Simulation summary

ωB97X-D3(BJ) gives the transition state of the gas-phase reaction Al(CH3CH(CH3)O)(CH3)2 + Si(OCH3)(OSiH3)3 → Al(OSi(OSiH3)3)(CH3CH(CH3)O)(CH3) + C2H6 (singlet path; second reactant: a molecular model of a methoxy group; surface modeled: silica) a d(Al–C) of the breaking bond of 2.08 Å, a MBO(Al–C) for the breaking bond of 0.80, a d(C–O) of the breaking bond of 2.17 Å, a MBO(C–O) for the breaking bond of 0.23, an interatomic distance R(Al-O) of the incipient bond of 1.78 Å and a forming-bond Al-O Mayer BO of 0.75.
ωB97X-D3(BJ) predicts that the transition state of the gas-phase protolysis Al(CH3)2Cl + HI → Al(CH3)ClI + CH4 (singlet path) has a d(Al–C) of the breaking bond of 2.02 Å, a MBO(Al–C) for the breaking bond of 0.86, a d(H–I) of the breaking bond of 1.75 Å, a MBO(H–I) for the breaking bond of 0.65, an interatomic distance R(Al-I) of the incipient bond of 2.80 Å and a forming-bond Al-I Mayer BO of 0.45.